Calculated properties

We ran RPBE on r2SCAN+rVV10 geometries on K (single atom) / free-standing pristine 1L 1H-MoS2 (remark: not checked against measurements) and found that its through-plane migration barrier across the sheet from the landing site is 10.91 eV. We ran RPBE on r2SCAN+rVV10 geometries on one Au atom on free-standing monolayer 1H-MoS2 with Re in place of one Mo (remark: not checked against measurements) and found that its through-plane migration barrier across the sheet from the landing site is 6.20 eV. When one chromium atom on an unsupported 1H-WS2 monolayer with two neighbouring sulfur vacancies on the upper side is calculated with RPBE on r2SCAN+rVV10 geometries (remark: not checked against measurements; assumes that the spin changes freely), the ΔE‡ for downward passage through the sheet, relative to the landing site on the upper face is 3.36 eV and the penetration barrier from below, relative to the landing site is 2.10 eV. When one Mo atom on free-standing monolayer 1H-MoS2 with Nb in place of one Mo is calculated with rev-vdW-DF2 on r2SCAN+rVV10 geometries (remark: not checked against measurements; a trap on the path costs more to leave; assumes that the spin changes freely), the through-plane migration barrier across the sheet from the landing site is 2.37 eV. We ran HSE06+rVV10 on r2SCAN+rVV10 geometries on single Li atom on Se-deficient freestanding monolayer 1H-WSe2, one Se atom removed from the top surface (remark: not checked against measurements; the path crosses beside the opening) and found that its ΔE‡ for downward passage through the sheet, relative to the landing site on the upper face is 3.82 eV and its penetration barrier from below, relative to the landing site is 3.34 eV. When one Sn atom on free-standing monolayer 1H-WS2 with O in place of one S of the upper face is calculated with r2SCAN+rVV10 (remark: not checked against measurements; assumes that the spin changes freely), the ΔE‡ for downward passage through the sheet, relative to the landing site on the upper face is 6.90 eV and the penetration barrier from below, relative to the landing site is 6.82 eV. We ran RPBE on r2SCAN+rVV10 geometries on one Nb atom on free-standing pristine monolayer 1T-HfS2 (remark: not checked against measurements) and found that its through-plane migration barrier across the sheet from the landing site is 2.81 eV. When one Ru adatom on unsupported monolayer graphene bearing a divacancy in the 555-777 configuration is calculated with HSE06+rVV10 on r2SCAN+rVV10 geometries (remark: not checked against measurements), the through-plane migration barrier across the sheet from the landing site is 3.52 eV. We ran HSE06+rVV10 on r2SCAN+rVV10 geometries on Mo single atom + V_S(top) + V_S(bottom), nearest pair, in free-standing 1T-HfS2 monolayer (remark: not checked against measurements; assumes that the spin changes freely) and found that its through-plane migration barrier across the sheet from the landing site is 1.69 eV. When a single S atom on freestanding pristine 1L h-BN is calculated with rev-vdW-DF2 on r2SCAN+rVV10 geometries (remark: r2SCAN+rVV10 missed the one such barrier measured; bonds of the sheet break open; the atom probably desorbs more easily than it passes; partly strain, at r2SCAN+rVV10's lattice constant), the through-sheet diffusion barrier measured from the landing position is 6.26 eV. We ran rev-vdW-DF2 on r2SCAN+rVV10 geometries on one Pd atom on free-standing graphene with a six-atom hole (one ring) whose 6 rim atoms each carry one F (remark: not checked against measurements) and found that its through-plane migration barrier across the sheet from the landing site is 1.86 eV. We ran rev-vdW-DF2 on r2SCAN+rVV10 geometries on lone zirconium atom on a free-standing one-layer 1H-MoS2 membrane with a small pore of two neighbouring missing S columns (remark: not checked against measurements; a trap on the path costs more to leave; assumes that the spin changes freely; leaving the opening costs more) and found that its through-plane migration barrier across the sheet from the landing site is 2.47 eV. When Ti single atom on defective free-standing 1H-MoSe2 monolayer with a four-atom vacancy (1 Mo + 3 neighbouring Se) cut from the upper side is calculated with RPBE on r2SCAN+rVV10 geometries (remark: not checked against measurements; assumes that the spin changes freely; leaving the opening costs more), the ΔE‡ for downward passage through the sheet, relative to the landing site on the upper face is 1.15 eV and the penetration barrier from below, relative to the landing site is 1.14 eV. When one Zr atom on free-standing pristine monolayer 1H-NbS2 is calculated with RPBE on rev-vdW-DF2 geometries (remark: not checked against measurements), the through-plane migration barrier across the sheet from the landing site is 3.38 eV. When free-standing defect-free h-BN monolayer with one Na adatom, at 2% biaxial tensile strain is calculated with HSE06+rVV10 on r2SCAN+rVV10 geometries (remark: not checked against measurements), the through-plane migration barrier across the sheet from the landing site is 9.47 eV. When isolated Cu atom on suspended pristine graphene is calculated with rev-vdW-DF2 on r2SCAN+rVV10 geometries (remark: not checked against measurements), the through-plane migration barrier across the sheet from the landing site is 8.30 eV. We ran rev-vdW-DF2 on r2SCAN+rVV10 geometries on one Ti atom on free-standing pristine graphene (remark: not checked against measurements; assumes that the spin changes freely) and found that its through-plane migration barrier across the sheet from the landing site is 6.29 eV. We ran HSE06-D3(BJ) on r2SCAN+rVV10 geometries on one Br atom on free-standing monolayer h-BN with a four-atom hole (one N and its three neighbours) whose 6 rim atoms are replaced by O (remark: r2SCAN+rVV10 missed the one such barrier measured; the atom probably desorbs more easily than it passes; partly strain, at r2SCAN+rVV10's lattice constant) and found that its through-sheet diffusion barrier measured from the landing position is 1.79 eV. When one Ca atom on free-standing monolayer 1H-TaS2 with one Ta vacancy is calculated with r2SCAN+rVV10 on rev-vdW-DF2 geometries (remark: not checked against measurements; a trap on the path costs more to leave; leaving the opening costs more; noisy, as this method makes the sheet falsely magnetic), the through-plane migration barrier across the sheet from the landing site is 0.48 eV. When Cs single atom on freestanding graphene with a V6 hole (one C6 ring removed) edged by 6 substitutional O atoms is calculated with r2SCAN+rVV10 (remark: not checked against measurements; leaving the opening costs more), the through-plane migration barrier across the sheet from the landing site is 0.33 eV. We ran rev-vdW-DF2 on r2SCAN+rVV10 geometries on isolated Cu atom on suspended pristine single-layer h-BN (remark: not checked against measurements) and found that its through-plane migration barrier across the sheet from the landing site is 6.51 eV. When single Pb atom on freestanding h-BN monolayer with a 21.8° tilt grain boundary of pentagon-heptagon (5-7) pairs containing B-B bonds is calculated with RPBE on r2SCAN+rVV10 geometries (remark: not checked against measurements; assumes that the spin changes freely), the ΔE‡ for downward passage through the sheet, relative to the landing site on the upper face is 6.73 eV and the penetration barrier from below, relative to the landing site is 6.61 eV. When single Nb atom on S-deficient freestanding monolayer 1H-MoS2, one S atom removed from the top surface is calculated with HSE06+rVV10 on r2SCAN+rVV10 geometries (remark: not checked against measurements; from below, a trap on the path costs more to leave), the ΔE‡ for downward passage through the sheet, relative to the landing site on the upper face is 4.28 eV and the penetration barrier from below, relative to the landing site is 1.64 eV. When one Nb atom on free-standing monolayer 1H-WS2 with one W vacancy is calculated with r2SCAN+rVV10 (remark: not checked against measurements; the atom falls into the opening, which then holds it; leaving the opening costs more), the through-plane migration barrier across the sheet from the landing site is 0.00 eV. We ran r2SCAN+rVV10 on Au single atom + V_Se(top) + V_Se(bottom), nearest pair, in free-standing 1T-PtSe2 monolayer (remark: not checked against measurements; leaving the opening costs more) and found that its through-plane migration barrier across the sheet from the landing site is 1.94 eV. We ran rev-vdW-DF2 on r2SCAN+rVV10 geometries on one Al atom on free-standing monolayer h-BN with a single B vacancy whose 3 rim atoms are replaced by O (remark: not checked against measurements) and found that its through-plane migration barrier across the sheet from the landing site is 1.42 eV. We ran rev-vdW-DF2 on r2SCAN+rVV10 geometries on Ag adatom on free-standing 1L 1H-MoS2 with one top-face S atom exchanged for O (remark: not checked against measurements) and found that its ΔE‡ for downward passage through the sheet, relative to the landing site on the upper face is 6.18 eV and its penetration barrier from below, relative to the landing site is 6.13 eV. We ran RPBE on rev-vdW-DF2 geometries on Ru (single atom) / free-standing pristine 1L 1H-TaS2 (remark: not checked against measurements; a trap on the path costs more to leave) and found that its through-plane migration barrier across the sheet from the landing site is 2.24 eV. We ran rev-vdW-DF2 on r2SCAN+rVV10 geometries on individual Zn atom on substrate-free graphene with an isolated C monovacancy (remark: not checked against measurements) and found that its through-plane migration barrier across the sheet from the landing site is 1.83 eV. When 1T-HfS2 monolayer, free-standing, with one top-side S point vacancy and one Ru atom is calculated with r2SCAN+rVV10 (remark: not checked against measurements; assumes that the spin changes freely), the ΔE‡ for downward passage through the sheet, relative to the landing site on the upper face is 1.57 eV and the penetration barrier from below, relative to the landing site is 2.00 eV. When Ni adatom on freestanding h-BN monolayer with a B vacancy, biaxially stretched by 6% is calculated with r2SCAN+rVV10 (remark: not checked against measurements; the top is a crossing of two electronic states; leaving the opening costs more), the through-plane migration barrier across the sheet from the landing site is 0.05 eV. We ran RPBE on r2SCAN+rVV10 geometries on Rh adatom on freestanding h-BN monolayer with a B vacancy, biaxially stretched by 6% (remark: not checked against measurements; leaving the opening costs more) and found that its through-plane migration barrier across the sheet from the landing site is 1.21 eV.